Relaxed structures from a DFT study of these cases:
- a Ga vacancy with added 2 H near the interface of SiO2 on the polar faces of GaN
- a Ga vacancy near the interface of SiO2 on the polar faces of GaN

They can include metastable forms and reference structures, such as a clean host or a free molecule. Learned potentials proposed many of the starting structures, and made any amorphous part.

A periodic cell (Ga78H8N75O73Si33, charge +1), relaxed in r2SCAN:
267
Lattice="11.4786 0 0 -0.4415 11.4701 0 0.483 -0.349 25.1699" pbc="T T T"
N 2.295 8.854 0.424
N 8.452 7.207 0.502
N 4.588 11.119 0.59
N 9.374 4.188 0.693
N 6.242 4.888 0.736
N 3.215 5.74 0.706
N 0.108 6.486 0.703
N 5.404 8.016 0.672
N 1.88 0.466 0.84
N 1 3.474 0.84
N 10.701 9.567 0.818
N 7.716 10.36 0.835
N 10.308 1.193 0.898
N 7.191 1.932 0.885
N 4.101 2.728 0.952
Ga 1.87 7.068 1.244
Ga 10.243 7.74 1.239
Ga 4.065 9.353 1.196
Ga 3.711 0.887 1.33
Ga 11.114 4.746 1.348
Ga 8.008 5.438 1.252
Ga 7.191 8.554 1.306
Ga 1.02 10.094 1.303
Ga 6.753 0.119 1.365
Ga 8.971 2.436 1.424
Ga 2.753 4.001 1.419
Ga 4.99 6.209 1.355
Ga 0.556 1.708 1.489
Ga 5.872 3.19 1.507
Ga 9.448 10.895 1.482
N 8.052 5.499 3.246
N 1.884 7.05 3.234
N 10.24 7.78 3.237
N 4.082 9.323 3.203
N 6.746 0.127 3.328
N 3.669 0.895 3.318
N 11.138 4.727 3.313
N 4.976 6.259 3.302
N 7.181 8.54 3.265
N 1.011 10.074 3.272
N 0.575 1.68 3.414
N 8.945 2.441 3.382
N 5.859 3.192 3.424
N 2.756 3.978 3.356
N 9.411 10.849 3.41
Ga 3.2 5.772 3.921
Ga 0.108 6.527 3.89
Ga 8.494 7.265 3.923
Ga 5.404 8.057 3.899
Ga 2.341 8.817 3.91
Ga 10.733 9.542 3.937
Ga 4.54 11.085 3.938
Ga 1.906 0.379 3.953
Ga 10.28 1.172 4.015
Ga 7.183 1.903 3.996
Ga 4.075 2.682 3.987
Ga 0.991 3.477 3.985
Ga 9.367 4.244 3.952
Ga 6.31 4.996 3.957
Ga 7.626 10.32 3.954
N 1.889 0.38 5.913
N 7.167 1.922 5.938
N 4.069 2.698 5.944
N 0.987 3.463 5.923
N 9.36 4.25 5.91
N 6.298 5 5.908
N 3.208 5.761 5.872
N 0.111 6.525 5.872
N 8.489 7.277 5.89
N 5.412 8.055 5.878
N 2.338 8.826 5.873
N 10.738 9.556 5.898
N 7.626 10.328 5.908
N 4.543 11.101 5.901
N 10.278 1.163 5.966
Ga 3.647 0.893 6.546
Ga 8.932 2.455 6.532
Ga 5.851 3.218 6.547
Ga 2.739 3.994 6.547
Ga 11.137 4.732 6.523
Ga 4.968 6.268 6.508
Ga 1.892 7.042 6.489
Ga 10.25 7.793 6.536
Ga 9.4 10.819 6.542
Ga 6.752 0.133 6.556
Ga 0.587 1.671 6.558
Ga 8.041 5.513 6.587
Ga 7.167 8.557 6.58
Ga 4.104 9.323 6.57
Ga 1.009 10.08 6.567
N 1.913 7.039 8.423
N 6.772 0.145 8.518
N 3.64 0.914 8.5
N 0.608 1.664 8.518
N 8.921 2.455 8.462
N 5.842 3.233 8.501
N 2.712 4.012 8.495
N 11.137 4.709 8.471
N 4.958 6.202 8.472
N 10.242 7.79 8.496
N 7.284 8.587 8.49
N 4.033 9.409 8.482
N 1.003 10.087 8.549
N 9.44 10.815 8.496
N 8.025 5.505 8.558
H 5.188 7.166 8.722
Ga 10.268 1.174 9.018
Ga 0.15 6.508 9.004
Ga 7.166 1.947 9.133
Ga 4.053 2.731 9.068
Ga 9.37 4.217 9.132
Ga 2.348 8.781 9.137
Ga 4.558 11.125 9.115
Ga 1.912 0.391 9.229
Ga 0.974 3.452 9.19
Ga 3.192 5.768 9.188
Ga 8.467 7.28 9.221
Ga 10.735 9.531 9.217
Ga 7.658 10.321 9.177
Ga 6.273 4.976 9.251
H 5.655 7.968 10.438
N 10.238 1.186 10.893
N 3.989 2.761 10.95
N 0.235 6.516 10.866
N 7.13 1.952 11.082
N 9.359 4.207 11.069
N 3.24 5.769 11.107
N 2.383 8.788 11.083
N 7.75 10.359 11.131
N 4.548 11.154 11.101
N 0.903 3.428 11.213
N 8.513 7.268 11.195
N 1.935 0.403 11.283
N 6.217 4.952 11.259
N 10.796 9.481 11.253
N 5.517 8.044 11.453
Ga 4.127 9.354 11.453
Ga 11.106 4.841 11.616
Ga 6.81 0.156 11.714
Ga 3.754 1.046 11.747
Ga 0.436 1.568 11.718
Ga 8.926 2.416 11.671
Ga 5.724 3.108 11.738
Ga 10.36 7.587 11.686
Ga 9.547 10.913 11.689
Ga 2.718 3.995 11.8
Ga 8.021 5.446 11.784
Ga 1.9 7 11.796
Ga 1.103 10.031 11.921
Ga 4.911 6.219 12.037
Ga 7.343 8.634 11.98
O 10.631 6.051 13.056
O 10.966 0.337 13.19
O 4.893 2.039 13.207
H 2.741 3.964 13.325
H 1.683 6.929 13.303
O 8.945 2.001 13.433
O 6.213 11.267 13.446
O 8.188 5.306 13.569
O 1.489 9.766 13.657
O 4.808 6.322 13.844
O 7.484 8.945 13.757
Si 9.835 0.948 14.267
Si 9.61 5.586 14.256
Si 7.097 10.368 14.447
Si 4.969 2.433 14.816
O 8.506 11.156 14.777
O 6.074 3.639 14.867
O 3.185 8.081 14.896
Si 2.401 9.498 14.948
O 10.156 4.255 14.961
O 3.56 10.648 14.959
Si 3.93 6.67 15.16
O 3.518 2.93 15.32
O 9.63 6.838 15.278
O 2.801 5.5 15.359
O 10.602 1.695 15.47
O 5.44 1.206 15.742
O 0.992 3.51 15.699
O 6.111 10.252 15.738
Si 10.904 3.219 15.949
Si 2.502 4.024 15.954
O 7.376 5.851 16.028
Si 4.74 11.089 15.99
Si 6.786 4.322 16.163
O 1.542 9.567 16.3
Si 8.525 6.952 16.444
O 4.783 6.8 16.567
O 7.912 3.303 16.704
O 8.191 8.529 16.663
O 10.506 9.876 16.855
O 5.625 4.449 17.293
O 10.355 3.362 17.481
O 2.654 4.086 17.537
Si 0.499 9.595 17.509
Si 9.029 9.654 17.496
O 4.22 10.818 17.493
O 8.117 10.978 17.685
Si 5.277 5.934 17.873
O 9.124 6.47 17.867
Si 8.823 3.207 18.054
O 0.528 8.168 18.297
O 0.916 10.796 18.533
O 6.612 6.431 18.693
O 8.579 1.822 18.829
Si 2.753 4.862 18.934
O 4.074 5.809 18.938
Si 4.876 -0.166 19.025
Si 8.012 0.32 18.995
O 9.383 9.195 19.015
O 6.42 0.282 19.14
O 8.36 4.365 19.099
Si 8.146 5.974 19.066
O 1.463 5.804 19.189
O 3.99 1.171 19.285
Si 0.999 7.302 19.587
O 2.891 3.665 19.989
O 4.029 10.057 20.007
Si 1.192 -0.137 20.062
O 2.277 8.047 20.238
O 1.638 1.403 20.285
Si 3.115 2.103 20.293
O 8.145 11.077 20.342
Si 9.432 10.106 20.364
O 8.609 6.627 20.46
O 10.693 11.106 20.486
O 11.244 7.138 20.649
Si 2.872 9.381 20.934
O 1.68 10.467 21.058
Si 9.783 7.369 21.295
O 9.486 8.953 21.483
O 3.945 2.188 21.677
O 5.37 0.043 22.312
O 3.248 8.944 22.465
Si 4.83 1.471 22.796
O 9.676 6.753 22.821
O 5.733 8.954 23.389
O 4.918 4.462 23.496
O 11.066 4.573 23.532
O 1.123 7.64 23.492
O 6.042 2.236 23.571
O 9.765 2.218 23.616
O 8.366 4.416 23.623
O 2.322 5.033 23.552
O 6.975 6.554 23.641
O 1.121 1.193 23.724
O 7.789 -0.249 23.796
O 4.276 6.903 23.784
O 8.314 8.629 23.826
Si 2.282 8.701 23.763
O 9.916 10.645 23.82
Ga 5.603 10.692 23.761
O 3.708 1 23.942
Ga 6.607 4.009 23.949
Ga 0.756 5.893 23.903
Si 8.531 7.043 23.926
O 1.618 10.192 23.871
Si 9.79 3.76 24.034
Ga 10.855 0.889 24.086
Si 3.772 5.377 24.074
Si 5.736 7.552 24.067
Si 2.305 0.27 24.245
Si 8.447 10.164 24.231
H 7.65 1.553 25.028
H 1.49 3.07 24.985
H 11.129 9.341 24.971
H 4.668 2.406 25.107

A periodic cell (Ga78H8N75O73Si33, charge +1), relaxed in r2SCAN:
267
Lattice="11.4786 0 0 -0.4415 11.4701 0 0.483 -0.349 25.1699" pbc="T T T"
N 2.289 8.868 0.427
N 8.447 7.221 0.507
N 4.582 11.133 0.599
N 9.367 4.202 0.699
N 6.237 4.901 0.742
N 3.209 5.753 0.711
N 0.102 6.499 0.706
N 5.399 8.03 0.68
N 1.874 0.482 0.842
N 0.996 3.489 0.846
N 10.695 9.582 0.819
N 7.71 10.372 0.84
N 10.302 1.208 0.904
N 7.184 1.947 0.895
N 4.097 2.745 0.96
Ga 1.863 7.082 1.247
Ga 10.24 7.754 1.243
Ga 4.058 9.366 1.204
Ga 3.704 0.904 1.334
Ga 8.002 5.453 1.26
Ga 7.187 8.566 1.315
Ga 1.013 10.11 1.304
Ga 6.748 0.133 1.373
Ga 8.965 2.451 1.432
Ga 2.748 4.018 1.429
Ga 11.108 4.76 1.354
Ga 4.984 6.223 1.36
Ga 0.551 1.724 1.494
Ga 5.866 3.207 1.52
Ga 9.443 10.908 1.486
N 1.88 7.061 3.235
N 10.237 7.793 3.237
N 4.074 9.336 3.211
N 6.739 0.141 3.337
N 3.661 0.914 3.322
N 11.131 4.739 3.317
N 8.045 5.511 3.255
N 4.972 6.272 3.306
N 7.176 8.553 3.273
N 1.002 10.092 3.27
N 0.568 1.697 3.419
N 8.938 2.454 3.389
N 5.854 3.21 3.438
N 2.751 3.995 3.368
N 9.403 10.864 3.412
Ga 3.198 5.792 3.933
Ga 0.103 6.539 3.894
Ga 8.495 7.276 3.926
Ga 5.399 8.067 3.903
Ga 2.324 8.832 3.905
Ga 10.725 9.556 3.937
Ga 4.529 11.104 3.937
Ga 1.898 0.394 3.956
Ga 10.274 1.186 4.021
Ga 7.177 1.918 4.007
Ga 4.069 2.698 3.998
Ga 0.985 3.493 3.993
Ga 9.361 4.256 3.961
Ga 6.301 5.017 3.974
Ga 7.621 10.334 3.958
N 1.883 0.395 5.916
N 7.161 1.928 5.948
N 0.987 3.475 5.932
N 9.357 4.256 5.918
N 6.296 5.018 5.926
N 3.212 5.778 5.882
N 0.109 6.531 5.873
N 8.493 7.286 5.892
N 5.407 8.066 5.885
N 2.318 8.838 5.868
N 10.728 9.568 5.894
N 7.619 10.336 5.917
N 4.531 11.114 5.902
N 10.274 1.174 5.971
N 4.066 2.712 5.956
Ga 8.927 2.462 6.542
Ga 11.135 4.743 6.531
Ga 1.887 7.049 6.492
Ga 10.257 7.801 6.533
Ga 7.173 8.555 6.536
Ga 4.079 9.334 6.5
Ga 9.397 10.83 6.544
Ga 6.74 0.138 6.564
Ga 3.638 0.91 6.553
Ga 0.583 1.685 6.567
Ga 5.848 3.236 6.563
Ga 2.741 4.015 6.558
Ga 8.042 5.523 6.599
Ga 4.966 6.294 6.574
Ga 0.993 10.095 6.564
N 1.922 7.04 8.427
N 6.755 0.134 8.524
N 3.636 0.904 8.509
N 0.598 1.669 8.526
N 8.915 2.451 8.47
N 5.845 3.226 8.509
N 2.698 4.001 8.508
N 11.132 4.712 8.482
N 4.946 6.139 8.484
N 10.265 7.797 8.49
N 7.278 8.57 8.5
N 4.02 9.389 8.463
N 0.99 10.102 8.543
N 9.419 10.811 8.496
N 8.03 5.509 8.564
H 4.651 8.653 8.781
H 6.395 8.231 8.883
Ga 10.262 1.168 9.027
Ga 0.153 6.516 8.998
Ga 7.164 1.945 9.146
Ga 4.049 2.732 9.068
Ga 9.364 4.215 9.14
Ga 2.281 8.796 9.139
Ga 4.544 11.15 9.146
Ga 1.899 0.399 9.237
Ga 0.961 3.454 9.203
Ga 3.223 5.782 9.181
Ga 8.536 7.262 9.224
Ga 10.731 9.546 9.213
Ga 7.67 10.356 9.196
Ga 6.259 5.011 9.269
N 10.23 1.172 10.902
N 0.231 6.516 10.869
N 3.992 2.745 10.953
N 7.128 1.938 11.089
N 9.36 4.2 11.077
N 3.235 5.745 11.122
N 2.382 8.791 11.066
N 7.74 10.348 11.131
N 4.536 11.127 11.109
N 0.896 3.419 11.229
N 8.518 7.263 11.19
N 1.93 0.4 11.29
N 6.221 4.94 11.269
N 10.795 9.481 11.252
N 5.491 8.034 11.541
Ga 4.16 9.294 11.497
Ga 11.105 4.838 11.622
Ga 6.797 0.139 11.719
Ga 0.427 1.555 11.732
Ga 8.922 2.409 11.68
Ga 5.726 3.107 11.742
Ga 10.352 7.593 11.69
Ga 9.534 10.897 11.701
Ga 3.756 1.029 11.752
Ga 2.723 3.983 11.789
Ga 8.018 5.444 11.785
Ga 1.904 7.006 11.754
Ga 7.272 8.601 11.947
Ga 1.108 10.025 11.913
Ga 4.931 6.258 12.02
O 10.654 6.048 13.068
O 10.963 0.329 13.199
O 4.893 2.027 13.207
H 2.745 3.906 13.322
H 1.717 6.913 13.279
O 8.952 2.003 13.443
O 6.666 -0.186 13.457
O 8.207 5.299 13.569
O 7.529 8.963 13.727
O 1.488 9.732 13.65
O 4.793 6.204 13.853
Si 9.833 0.944 14.276
Si 9.624 5.579 14.26
Si 7.106 10.363 14.44
Si 4.975 2.417 14.814
O 8.507 11.154 14.795
O 6.09 3.612 14.872
O 3.196 8.046 14.857
Si 2.406 9.461 14.936
O 10.17 4.252 14.973
O 3.557 10.616 14.96
Si 3.922 6.627 15.147
O 3.524 2.93 15.312
O 9.638 6.83 15.284
O 2.759 5.488 15.354
O 10.595 1.684 15.487
O 5.425 1.185 15.743
O 0.994 3.474 15.714
O 6.112 10.231 15.727
Si 10.903 3.206 15.963
Si 2.496 4.008 15.955
O 7.376 5.841 16.026
Si 4.74 11.063 15.985
Si 6.793 4.309 16.163
O 1.549 9.507 16.292
Si 8.526 6.942 16.444
O 4.764 6.767 16.562
O 7.923 3.297 16.71
O 8.192 8.519 16.658
O 10.513 9.857 16.854
O 5.632 4.432 17.294
O 10.359 3.355 17.495
O 2.669 4.078 17.535
Si 0.507 9.569 17.502
Si 9.032 9.642 17.49
O 4.225 10.793 17.492
O 8.127 10.971 17.683
Si 5.277 5.916 17.872
O 9.123 6.46 17.868
Si 8.826 3.2 18.064
O 0.526 8.154 18.31
O 0.936 10.779 18.513
O 6.61 6.422 18.689
O 8.576 1.813 18.836
Si 2.757 4.851 18.934
O 4.08 5.795 18.944
Si 4.88 -0.183 19.021
Si 8.016 0.308 18.993
O 9.377 9.177 19.01
O 6.425 0.263 19.136
O 8.359 4.358 19.108
Si 8.145 5.967 19.068
O 1.466 5.79 19.189
O 3.999 1.157 19.281
Si 1.001 7.285 19.596
Si 1.198 -0.153 20.041
O 2.89 3.65 19.984
O 4.03 10.046 20.011
O 2.282 8.027 20.246
O 1.644 1.386 20.27
Si 3.119 2.089 20.285
O 8.148 11.064 20.341
Si 9.435 10.094 20.354
O 8.608 6.623 20.462
O 10.696 11.096 20.454
O 11.247 7.118 20.659
Si 2.871 9.369 20.934
O 1.673 10.449 21.047
Si 9.784 7.362 21.297
O 9.501 8.949 21.48
O 3.944 2.184 21.672
O 5.368 0.05 22.323
O 3.245 8.945 22.47
Si 4.826 1.479 22.8
O 9.671 6.756 22.827
O 5.729 8.965 23.397
O 4.91 4.466 23.505
O 11.062 4.582 23.539
O 1.113 7.655 23.499
O 6.037 2.247 23.573
O 9.757 2.23 23.624
O 8.36 4.426 23.628
O 2.317 5.048 23.556
O 6.972 6.567 23.649
O 1.116 1.209 23.727
O 7.783 -0.235 23.805
O 4.276 6.91 23.789
O 8.315 8.644 23.825
Si 2.276 8.714 23.766
Ga 5.598 10.702 23.774
O 9.91 10.661 23.824
O 3.702 1.019 23.947
Ga 0.749 5.906 23.907
Si 8.527 7.058 23.931
O 1.619 10.208 23.869
Si 9.784 3.773 24.041
Ga 6.602 4.022 23.955
Ga 10.851 0.903 24.091
Si 3.766 5.388 24.081
Si 5.732 7.564 24.075
Si 2.3 0.286 24.248
Si 8.442 10.178 24.235
H 7.641 1.569 25.038
H 1.488 3.087 24.992
H 11.121 9.354 24.972
H 4.662 2.427 25.115

A periodic cell (Ga78H8N75O73Si33, charge +1), relaxed in r2SCAN:
267
Lattice="11.4786 0 0 -0.4415 11.4701 0 0.483 -0.349 25.1699" pbc="T T T"
N 2.292 8.856 0.426
N 8.448 7.21 0.505
N 4.585 11.12 0.595
N 9.369 4.19 0.694
N 6.238 4.891 0.739
N 3.212 5.741 0.708
N 0.105 6.488 0.704
N 5.401 8.018 0.677
N 1.877 0.468 0.841
N 0.997 3.477 0.841
N 10.698 9.569 0.818
N 7.713 10.361 0.839
N 10.304 1.197 0.899
N 7.187 1.935 0.889
N 4.097 2.731 0.955
Ga 1.866 7.07 1.246
Ga 10.242 7.742 1.241
Ga 4.061 9.354 1.2
Ga 3.707 0.89 1.333
Ga 11.11 4.748 1.35
Ga 8.004 5.44 1.256
Ga 7.188 8.556 1.312
Ga 1.017 10.096 1.305
Ga 6.75 0.122 1.369
Ga 8.967 2.439 1.426
Ga 2.749 4.004 1.423
Ga 4.985 6.212 1.359
Ga 0.553 1.711 1.49
Ga 5.867 3.194 1.512
Ga 9.446 10.897 1.482
N 8.046 5.502 3.25
N 1.881 7.051 3.236
N 10.237 7.782 3.236
N 4.077 9.325 3.207
N 6.741 0.13 3.333
N 3.665 0.898 3.321
N 11.133 4.729 3.314
N 4.971 6.263 3.306
N 7.176 8.544 3.272
N 1.008 10.076 3.272
N 0.571 1.684 3.415
N 8.939 2.445 3.384
N 5.854 3.197 3.429
N 2.752 3.981 3.36
N 9.409 10.853 3.409
Ga 3.197 5.774 3.929
Ga 0.105 6.529 3.893
Ga 8.495 7.266 3.923
Ga 5.398 8.059 3.904
Ga 2.335 8.818 3.914
Ga 10.731 9.545 3.937
Ga 4.534 11.086 3.943
Ga 1.901 0.381 3.955
Ga 10.277 1.177 4.016
Ga 7.178 1.907 4
Ga 4.071 2.684 3.992
Ga 0.985 3.48 3.988
Ga 9.362 4.247 3.956
Ga 6.304 5.001 3.966
Ga 7.626 10.326 3.953
N 1.883 0.383 5.913
N 7.161 1.924 5.941
N 4.063 2.699 5.947
N 0.98 3.465 5.924
N 9.353 4.253 5.913
N 6.289 5.008 5.917
N 3.205 5.762 5.88
N 0.107 6.525 5.872
N 8.488 7.282 5.891
N 5.407 8.057 5.887
N 2.33 8.827 5.875
N 10.733 9.559 5.895
N 7.624 10.334 5.912
N 4.536 11.101 5.905
N 10.273 1.169 5.966
Ga 8.925 2.458 6.536
Ga 11.13 4.736 6.528
Ga 4.96 6.275 6.53
Ga 1.886 7.042 6.495
Ga 10.252 7.796 6.534
Ga 7.171 8.559 6.531
Ga 9.403 10.826 6.54
Ga 6.741 0.136 6.561
Ga 3.64 0.895 6.552
Ga 0.582 1.674 6.562
Ga 5.843 3.223 6.553
Ga 2.732 3.994 6.552
Ga 8.034 5.518 6.59
Ga 4.091 9.323 6.576
Ga 1.003 10.082 6.57
N 1.909 7.036 8.426
N 6.761 0.146 8.52
N 3.633 0.911 8.501
N 0.599 1.663 8.52
N 8.912 2.455 8.466
N 5.834 3.237 8.505
N 2.696 3.998 8.497
N 11.128 4.712 8.475
N 4.933 6.184 8.491
N 10.24 7.796 8.493
N 7.263 8.6 8.495
N 4.024 9.405 8.489
N 0.994 10.089 8.545
N 9.435 10.816 8.491
N 8.013 5.515 8.56
H 5.073 7.126 8.857
H 6.326 8.431 8.862
Ga 10.265 1.174 9.022
Ga 0.142 6.519 9.005
Ga 7.154 1.951 9.138
Ga 4.044 2.727 9.074
Ga 9.361 4.22 9.136
Ga 2.34 8.787 9.141
Ga 4.544 11.121 9.132
Ga 1.905 0.388 9.231
Ga 0.96 3.448 9.197
Ga 3.164 5.75 9.197
Ga 8.501 7.274 9.229
Ga 10.737 9.537 9.22
Ga 7.683 10.38 9.186
Ga 6.261 4.979 9.27
N 10.225 1.178 10.897
N 0.224 6.516 10.869
N 3.978 2.754 10.956
N 7.12 1.949 11.084
N 9.348 4.206 11.071
N 3.224 5.754 11.112
N 2.378 8.785 11.074
N 7.739 10.359 11.124
N 4.535 11.138 11.101
N 0.889 3.421 11.217
N 8.508 7.27 11.19
N 1.925 0.399 11.282
N 6.208 4.945 11.266
N 10.791 9.481 11.255
N 5.489 8.042 11.547
Ga 4.158 9.3 11.457
Ga 11.097 4.842 11.618
Ga 6.785 0.149 11.709
Ga 3.748 1.03 11.743
Ga 0.425 1.559 11.725
Ga 8.914 2.414 11.675
Ga 5.712 3.11 11.747
Ga 10.349 7.591 11.693
Ga 9.534 10.902 11.702
Ga 2.708 3.991 11.811
Ga 8.007 5.452 11.787
Ga 1.894 7.007 11.792
Ga 7.268 8.617 11.944
Ga 1.11 10.022 11.917
Ga 4.908 6.264 12.012
O 10.626 6.05 13.06
O 10.96 0.337 13.194
O 4.887 2.04 13.211
H 2.714 3.939 13.335
H 1.68 6.929 13.3
O 8.957 2.018 13.44
O 6.682 -0.157 13.453
O 8.185 5.306 13.57
O 7.524 8.986 13.721
O 1.481 9.76 13.66
O 4.781 6.258 13.848
Si 9.837 0.958 14.274
Si 9.605 5.587 14.26
Si 7.108 10.387 14.44
Si 4.967 2.43 14.82
O 8.511 11.171 14.801
O 6.076 3.632 14.875
O 3.188 8.072 14.891
Si 2.401 9.488 14.944
O 10.152 4.262 14.976
O 3.556 10.64 14.962
Si 3.921 6.658 15.165
O 3.517 2.932 15.326
O 9.625 6.842 15.28
O 2.785 5.5 15.38
O 10.606 1.7 15.479
O 5.432 1.201 15.746
O 0.988 3.51 15.712
O 6.111 10.248 15.722
Si 10.9 3.223 15.96
Si 2.498 4.019 15.966
O 7.375 5.846 16.033
Si 4.74 11.081 15.987
Si 6.785 4.317 16.17
O 1.542 9.548 16.299
Si 8.522 6.951 16.449
O 4.781 6.794 16.569
O 7.912 3.3 16.714
O 8.187 8.527 16.665
O 10.505 9.87 16.858
O 5.624 4.446 17.3
O 10.353 3.363 17.493
O 2.656 4.072 17.549
Si 0.499 9.586 17.508
Si 9.026 9.652 17.497
O 4.23 10.807 17.494
O 8.115 10.976 17.69
Si 5.275 5.931 17.876
O 9.122 6.469 17.872
Si 8.821 3.206 18.064
O 0.525 8.164 18.303
O 0.921 10.79 18.528
O 6.609 6.431 18.697
O 8.578 1.82 18.839
Si 2.753 4.858 18.94
O 4.072 5.807 18.941
Si 4.877 -0.17 19.024
Si 8.012 0.317 19.001
O 9.377 9.19 19.017
O 6.42 0.281 19.147
O 8.356 4.365 19.107
Si 8.143 5.974 19.071
O 1.462 5.799 19.192
O 3.99 1.168 19.28
Si 0.998 7.297 19.591
O 2.893 3.663 19.998
O 4.026 10.057 20.01
Si 1.192 -0.142 20.056
O 2.276 8.042 20.242
O 1.638 1.399 20.279
Si 3.115 2.098 20.29
O 8.144 11.073 20.347
Si 9.432 10.102 20.364
O 8.607 6.628 20.465
O 10.692 11.104 20.477
O 11.244 7.131 20.654
Si 2.869 9.379 20.935
O 1.676 10.463 21.057
Si 9.783 7.367 21.299
O 9.492 8.953 21.486
O 3.943 2.18 21.676
O 5.375 0.044 22.317
O 3.246 8.945 22.467
Si 4.828 1.47 22.798
O 9.674 6.754 22.826
O 5.729 8.954 23.394
O 4.915 4.461 23.498
O 11.063 4.573 23.533
O 1.12 7.641 23.493
O 6.037 2.239 23.572
O 9.761 2.22 23.618
O 8.363 4.417 23.624
O 2.319 5.033 23.555
O 6.972 6.555 23.645
O 1.119 1.196 23.726
O 7.785 -0.246 23.803
O 4.275 6.902 23.786
O 8.311 8.632 23.827
Si 2.279 8.702 23.764
O 9.912 10.648 23.823
Ga 5.6 10.692 23.769
O 3.706 0.999 23.943
Ga 0.752 5.894 23.905
Si 8.528 7.047 23.93
O 1.614 10.193 23.872
Si 9.787 3.762 24.036
Ga 6.604 4.014 23.953
Ga 10.852 0.892 24.088
Si 3.769 5.377 24.078
Si 5.733 7.553 24.071
Si 2.302 0.271 24.247
Si 8.443 10.167 24.234
H 7.645 1.555 25.032
H 1.487 3.074 24.987
H 11.127 9.342 24.971
H 4.663 2.409 25.11
